| Compound | Space group | Theory | Remark | Result |
|---|---|---|---|---|
| PdAuZn4 | C2/m | DFT-r2SCAN | metallic, and in good metals electrons carry most of the heat | Pugh ratio (K/G) 4.91; P-wave velocity V<sub>P</sub> 3.89 km/s; shear-wave speed c<sub>s</sub> 1.56 km/s; average sound speed v<sub>avg</sub> 1.76 km/s; Debye temperature θ<sub>D</sub> 215 K; κ<sub>ph</sub>,min 0.65 W/m-K |
| Cl4 In1 K1 Na2 | P2/m | r2SCAN+rVV10 | - | VB1–VB2 splitting 1.81 eV |